DFT results

formula & case & theory & remark & result \\
\hline
the reaction Zr(cyclo[C(CH2)CHCHCHCH])* → Zr* + cyclo[C(CH2)CHCHCHCH]* on Si-terminated ZrSi2(021) (axes c < a < b) & - & harmonic transition-state theory on r2SCAN+rVV10//rev-vdW-DF2 & the same calculation in rev-vdW-DF2 missed its lab check on barriers; a much lower path may exist & log10 k$_{fwd}$ (s⁻¹) at 200 °C -13.7; log10 k$_{fwd}$ (s⁻¹) at 300 °C -9.0; log10 k$_{fwd}$ (s⁻¹) at 400 °C -5.7; log10(k$_{rev}$/s⁻¹) at 300 °C, per site at unit coverages 4.0 \\
the aqueous cleavage of the Si-O bond of SiF3-OSiH3 (a cluster model of SiO2) by NH3 & 3 further explicit waters, etchant at 1 mol/L, associative path & ωB97M-V/SMD//B3LYP-D4 & this method missed its lab check; another of the molecules may react from a side branch more easily & Δ‡G at 25 °C (greatest increase from the reactants or any preceding local minimum) 35.2 kJ mol⁻¹; log10 of the per-bond transition state theory rate in s⁻¹ at 25 °C in 1 M etchant 6.6 \\
amorphous In-Ga oxide (In:Ga = 2:1) & O atom (bonded to 2 In and 1 Ga at 1.85 to 2.23 Å), defect-free, quenched sample 5 & LAK on r2SCAN geometries & such values missed their lab check; a learned potential made the glass & nuclear quadrupole coupling constant C_Q of ¹⁷O 3.18 MHz \\
hydroxylated ($\bar{1}$11) face of monoclinic-phase HfO$_{2}$ with singly coordinated OH at 2.3 nm⁻² and bridging OH at 2.3 nm⁻² & band of the skeletal bend at S bonded to C and three O (the lower in wavenumber of 2 such; 2 modes per cell) at the reacting site after the step OH* + MeSO3H → O3SMe* + H2O, 1.3 nm² supercell & GGA-PBEsol & not checked against measurements; the product may have lower forms & infrared intensity I$_{⊥}$ (per cell, field perpendicular to the surface plane) 2.1 km/mol \\
S-for-Co substitution at the fluorite CoSi$_{2}$ Σ3 (112)[1$\bar{1}$0] STGB & areal solute density 1/1.04 nm⁻² & RPBE & not checked against measurements & energy change on moving the solute from a substitutional site in bulk CoSi$_{2}$ to the most stable segregation site -0.41 eV \\
gallium(III) arsenide & Zn at the Ga position next to an As vacancy defect, charge 0, atom: Zn with 3 As at 2.38 Å, part of the defect & PBEsol ΔSCF on r2SCAN geometries & such values missed their lab check, which had only other elements; one k-point can split like atoms by about 0.3 eV & Zn 2p core-level binding energy shift relative to substitutional Zn on the Ga site in charge state -1 0.68 eV \\
the gas-phase protolysis Sc(Me-amd)3 + HI → Sc(Me-amd)2I + HMe-amd & HMe-amd: N,N'-dimethylacetamidine, Me-amd: N,N'-dimethylacetamidinate & ωB97X-D3(BJ) & - & d(Sc–I) of the new bond in the first product 2.71 Å; Mayer bond order of the new Sc-I bond in the first product 0.90; q$_{Hirshfeld}$(Sc) in product 1 0.49 e; H–N internuclear separation for the new bond in the second-listed product 1.00 Å; Mayer bond order (MBO) of the newly formed H–N bond in the second product 0.97 \\
Si(OEt)4 adsorbed on Si(111), with one Cl on each top Si atom & intact molecule, surface coverage 0.87 nm^-2 & rev-vdW-DF2//r2SCAN+rVV10 & not checked against measurements & adsorbate binding energy E$_{b}$ (more negative = stronger binding) -0.59 eV \\